ωB97X-D3(BJ) gives gaseous GaH3(PH3) (name: trihydrido(phosphine)gallium) a Hirshfeld charge on Ga of 0.17 e, a Hirshfeld charge q per single-atom H ligand on the central Ga of -0.14 e and a Hirshfeld charge of the phosphine ligand of 0.27 e.
LAK on r2SCAN geometries predicts that a Zn atom (bonded to 4 O; 3.32 Å from the defect) at an O vacancy holding one H (charge -1; as H on metal; the missing O was bonded to 1 In and 3 Zn; nearest metals Zn at 1.6 Å, Zn at 1.8 Å, In at 2.0 Å, Zn at 2.2 Å and Zn at 3.1 Å) in amorphous oxide with a metal composition of In:Ga:Zn = 5:1:6 (remark: such values missed their lab check; a learned potential made the glass; it may ionize in a larger cell; metals trap two of the electrons, and in HSE06 such forms are almost never as stable as charge +1) has a C_Q(⁶⁷Zn) of 25.6 MHz.
r2SCAN meta-GGA gives an In atom (bonded to 5 O at 2.10 to 2.25 Å) in amorphous oxide with a metal composition of In:Ga:Zn = 2:1:2 (pristine, quenched model 1) (remark: such values missed their lab check, which had only other elements; a learned potential made the glass) a QCC C_Q for In-115 of 191 MHz and an EFG asymmetry parameter η of 0.64.
a mean-field microkinetic model on r2SCAN+rVV10//rev-vdW-DF2 (worse than guessing on published processes) gives Ir thermal ALD on Ir(111) with IrCl3 as the precursor and (CH3)2NNH2 as the co-reactant (doses: 10 Pa for 2 s then 100 Pa for 10 s, with 5 s purges) (remark: this model missed its lab check; unlimited, CVD-like growth from an endless supply of gas, with solid C favoured) a net areal density of Ir atoms added per cycle at 300 °C of 2.9 atoms/nm² and a net areal density of Ir atoms added per cycle at 400 °C of 78 atoms/nm².
PBEsol + Landauer transport predicts that the Ru(10-10)/Cl/Ru(10-10) sandwich (hcp Ru, 6.9 Cl atoms per nm²) (stack order bottom → top, close-packed rows ∥) (remark: the same calculation in r2SCAN missed its lab check on sharp joins of pure metals; an idealized interface) has an ASR (area-specific resistance) of 1.08 fΩ m², an electron reflection coefficient R (mean) of 60.4 % and a G/A (Landauer) of 0.5580 ×10¹⁵ S/m².
LAK on r2SCAN geometries predicts that an O atom (bonded to 1 In, 2 Ga and 1 Zn; 3.10 Å from the defect) at interstitial H (charge -1; as a hydroxyl; nearest metals Zn at 2.2 Å, Ga at 2.4 Å, Ga at 2.6 Å, In at 2.7 Å and Ga at 3.1 Å) in amorphous InGaZnO4 (remark: such values missed their lab check; a learned potential made the glass; the structure isn't a minimum in HSE06; metals trap two of the electrons, and in HSE06 such forms are almost never as stable as charge +1; includes a lasting rearrangement of the glass) has a ¹⁷O quadrupolar coupling constant C_Q of -2.95 MHz.
harmonic transition-state theory on rev-vdW-DF2 gives the reaction of adsorbed NH with adsorbed O to give adsorbed OH and adsorbed N on the Al-terminated (110) surface of Al3Ti (remark: this method missed its lab check on barriers) a log10 of the forward rate coefficient in s⁻¹ per surface site at 200 °C, for unit coverages of the reactants of 1.3, a log10 of the forward rate coefficient in s⁻¹ per surface site at 300 °C, for unit coverages of the reactants of 3.5, a log10 of the forward rate coefficient in s⁻¹ per surface site at 400 °C, for unit coverages of the reactants of 5.1 and a base-10 logarithm of the per-site reverse rate constant in s⁻¹ at 300 °C and unit coverages of 13.1.
r2SCAN-D4//ωB97X-D3(BJ) predicts that gaseous HCOCl (name: formyl chloride) (remark: not checked against measurements) has an AEA (anion consists of loosely bound fragments) of 0.66 eV and an E(neutral) − E(anion) at the optimised anion geometry (weakly bound fragments) of 3.03 eV.
ωB97M-V/C-PCM//B3LYP-D4 gives the splitting of Si(OSiH3)2(OH)-OSiH3 (SiO2 model cluster) at the Si–O bond by H2O2 (its O–O bond remaining unbroken) under aqueous conditions (3 additional explicit water molecules, 1 M etchant, associative mechanism) (remark: this method missed its lab check) a ΔG of the reactant complex vs. separated reactants (25 °C) of 25.5 kJ/mol, a Gibbs free energy at 25 °C of adduct intermediate Int1 referenced to the infinitely separated reactants of 81.4 kJ/mol, a ΔG‡(TS2, H transfer) measured from the separated reactants at 25 °C of 87.2 kJ/mol, a G(INT2, adduct) − G(separated reactants) at 25 °C of 79.9 kJ/mol, a Gibbs energy ΔG of the Si–O bond-breaking transition state TS3 at 25 °C referenced to infinitely separated reactants of 83.1 kJ/mol and a Gibbs free energy of the product complex relative to the separated reactants at 25 °C of 45.0 kJ/mol.
HSE06 hybrid DFT predicts that N_Al in wurtzite AlN (spin-polarized, total moment 1 μB at charge state -3 and 0 μB at charge state -4, not the lowest-energy structure but a metastable one at charge state -3) (remark: an unsure charge correction; such values missed their lab check) has a structural relaxation energy of the q = -3 state from the atomic positions of the q = -4 state of 1.57 eV and a structural relaxation energy of the q = -4 state from the atomic positions of the q = -3 state of 1.19 eV.
r2SCAN + transition-state theory with r2SCAN vibrations gives orthorhombic titanium silicide TiSi2 (Fddd, #70) (Ti-rich by 0.2 at.%, a < b < c) (remark: this method missed its lab check on diffusion in compounds; leaves out a mechanism that could be faster; a lower path may exist) an activation energy for net-transport (not tracer) diffusion of Ti along the b axis at 300 °C of 3.35 eV, a log10 of the mass-transport (non-tracer) diffusion coefficient of Ti along the b axis in cm²/s at 100 °C of -46.3, a log10 of the mass-transport (non-tracer) diffusion coefficient of Ti along the b axis in cm²/s at 300 °C of -30.5, a log10 of the mass-transport (non-tracer) diffusion coefficient of Ti along the b axis in cm²/s at 400 °C of -26.1, a D0 of Ti for net transport (not tracer), ∥ b of 0.09 cm²/s and an activation volume of the non-tracer, net-transport diffusivity of Ti in the [010] direction of 0.60 atomic volumes.
optB88-vdW//rev-vdW-DF2 gives SiH4 adsorbed on Mo(110) precovered with 6.2 Br per nm² (1.12 nm² cell) (remark: the same calculation in rev-vdW-DF2 missed its lab check on clean surfaces; an adsorbed state may be short-lived; it may split as it lands) an E_ads (negative if bound) of -1.07 eV and a change in adsorption energy relative to the clean surface (positive = weaker binding) of 1.19 eV.
r2SCAN meta-GGA gives H_O (one H on an O site) in amorphous In-Ga-Zn oxide with In:Ga:Zn = 3:2:1 (charge -1, with H bonded to In at 1.94 Å, Ga at 2.05 Å, In at 2.29 Å, and 2.59 Å from the nearest O) (remark: a learned potential made the glass; this method's wavenumbers just missed their lab check) a highest harmonic wavenumber of H of 1200 cm-1 and a Bader charge on H of -0.51 e.
r2SCAN+rVV10//rev-vdW-DF2 predicts that the reaction Co(EtCp)* → Co* + (EtCp)* on Co(0001) (remark: the same calculation in rev-vdW-DF2 missed its lab check; the saddle has no imaginary mode on a rigid slab) has an ETS − EIS, with the adsorbed reactant as initial state of 0.68 eV.
r2SCAN + Kubo-Greenwood on PBEsol geometries predicts that randomly distributed O_N substitutional defects in cubic tantalum nitride TaN (Fm-3m, #225) (2.9 defects per 100 lattice sites, i.e. 6% of the N sublattice, static lattice, directionally averaged) (remark: not checked against measurements; unreliable and perhaps mostly an artifact, as the method gives even the perfect crystal a sizable resistivity; the perfect host distorts too; part may come from the host's own distortion) has an electrical resistivity in the T → 0 limit of 38.4 uOhm cm and a residual electrical resistivity normalized by defect concentration of 13 μΩ cm per % of sites.
B3LYP-D4/C-PCM predicts that aqueous Si(NHSiH3)2F-NHSiH3 (before any attack on the bond shown by the dash) has a Si–N_LG distance (LG: leaving group) of 1.703 Å.